First-principles data

According to DFT-PBE, NbWO$_{5}$ in I4mm has a DOS within ~0.2 eV of E$_{F}$ of 0.272 states/eV per atom.